Computed values

When the rhombohedral ordered Hg₀.₅Zn₀.₅S(112̄0) surface in R3m, No. 160 (4.0-Å-thick slab) is calculated with PET-OMat-S (machine-learned potential), the surface energy σ is 0.17 J/m².
We ran DFT-PBEsol on the tetragonal VIr₃(100) surface in I4/mmm, No. 139 (9.5-Å-thick slab) and found that its density of states within about 0.2 eV of the Fermi energy is 1.048 states/eV per atom.
When the (001) surface of BaAg2SnS4 in I222 (4.2 Å film) is calculated with HSE06@PBE, the ionization potential is 6.52 eV.
We ran DFT-PBE on a (100)-oriented film of ordered Sn₀.₅Si₀.₅O₂ (slab thickness of about 9 Å, indexed in the ordered cell, O atoms nearest the surface replaced with S) (remark: doubtful: the gap is so narrow that the bands may be crossed or inverted) and found that its calculated lowest direct band-gap energy E_dir is 0.122 eV.
When gallium on the germanium site (site 2 of 5) in monoclinic WGeSi in Cm, No. 8 (1 out of 15) is calculated with DFT (r2SCAN), the substitution energy E_sub is -0.38 eV.
When the trigonal GaInAsBi(112̄0) surface in P3m1, No. 156 (6.5-Å-thick slab) is calculated with PET-OMat-S (machine-learned potential), the surface energy σ is 0.32 J/m².
When a (100)-oriented film of ordered W₀.₅Mo₀.₅Si₂ (approximately 8 Å in thickness, {001}-oriented in the parent tetragonal frame, arsenic in place of the outermost silicon) is calculated with PW91, the work function Φ is 4.67 eV.
When the trigonal EuCd₂As₂(0001) surface in P3̄m1, No. 164 (21.3-Å-thick slab) is calculated with DFT-PBEsol, the calculated bandgap is 0.00 eV.
When the FeB-type ZrGe(100) surface (10.5-Å-thick slab) is calculated with MACE-MPA-0 (machine-learned potential), the surface energy σ is 1.87 J/m².
We ran PBEsol+D3(BJ) on the (11-20) surface of CdHgSeTe in P3m1 (6.8 Å film) (remark: doubtful: it includes the strain energy of another functional's geometry) and found that its surface energy σ is 0.46 J/m².
When Au3In in Pmmn is calculated with revTPSS, the density of states within about 0.4 eV of the Fermi energy is 0.305 states/eV per atom.
When MgBi2O6 in P42/mnm is calculated with MACE-MPA-0+D3(BJ) (machine-learned potential), the enthalpy of formation is -1.50 eV/atom.